1. MgCdSTe (space group R3m): HISS+SOC calculated E_g 1.21 eV
2. FeCo2B4 (space group Immm): PBEsol+DMFT calculated E_g 0.00 eV
3. ZrNbO4(001) surface (space group C2/m), 12.8 Å slab: HSE (remark: doubtful: a missing or small moment may come from starting with too little spin, or none) calculated E_g 0.00 eV
4. ZnIn2GeN4 (space group Fmm2): mBJ calculated E_g 1.50 eV
5. La3Rh2NiSn3(10-10) surface (space group P-62m), 19.4 Å slab: r²SCAN calculated E_g 0.00 eV
6. Ag2In2SSe3 (space group C2): HSE calculated E_g 1.10 eV
7. Zr4AsSe2S3 (space group C2/m): optB86b-vdW calculated E_g 0.00 eV
8. Pt2PdTe4Se2 (space group Cm): HSE06+D3(BJ) calculated E_g 0.00 eV